First-principles data

crystal & space group & case & theory & remark & conduction band minimum below the vacuum level [eV] & observed \\
\hline
BiSbSeTe$_{2}$ & - & neutral V$_\text{Te}$ defect (next to 2 Bi and 1 Sb) in a sheet, 20-atom cell & LDA & doubtful & 4.5 & - \\
Hf2N2O & I4/mmm & (101) surface, 11.2 Å film & HSE06@PBE & - & 2.2 & - \\
Ta2O5 & Pmmn & (010) surface, 6.5 Å film & PBE & - & 3.7 & Ta2O5 (phase not stated): electron affinity 3.2 eV \\
Si3H & - & sheet & r²SCAN & - & 3.6 & - \\
rutile TiO2 & P42/mnm & (110) surface, 13.0 Å film & PBE+U & - & 4.8 & TiO2 (rutile, P42/mnm): electron affinity 3.9 eV (approximate) \\
rhombohedral SnGe & R$\bar{3}$m & (11$\bar{2}$0) face, 8.5 Å film, hydrogen-capped & LDA & - & 4.1 & - \\
orthorhombic AlGaN$_{2}$ & Pmc2$_{1}$ & (010) face, 16.5 Å film & PBEsol & - & 3.6 & - \\
orthorhombic tellurium trioxide & Pnma & (100) face, 10.6 Å film & PBE & - & 8.4 & - \\
rhombohedral aluminum carbide & R$\bar{3}$m & (11$\bar{2}$0) face, 8.3 Å film & WC & - & 3.8 & - \\
hexagonal indium monosulfide & P6$_{3}$/mmc & two-dimensional structure, 1 layer & HSE06@PBE & - & 4.2 & - \\
rock-salt lead selenide & - & (110) face, 4.4 Å film & LDA & - & 3.6 & PbSe (Fm-3m): electron affinity 4.2 eV \\
Sn3SSe2 & P-3m1 & (10-10) surface, 14.4 Å film & LAK & - & 3.8 & - \\
wolframite indium tantalate & P2/c & (001) face, 10.3 Å film & PBEsol & - & 4.1 & - \\
rhombohedral Pb$_{2}$SSe & R$\bar{3}$m & (11$\bar{2}$0) face, 4.3 Å film & rev-vdW-DF2 & - & 3.2 & - \\
monoclinic GaIn$_{3}$Se$_{3}$S & Pm & two-dimensional structure, 1 layer & LDA & - & 4.5 & - \\
WMo2S6 & - & neutral S vacancy in a sheet, 36-atom cell & r²SCAN+D3(BJ) & - & 4.8 & - \\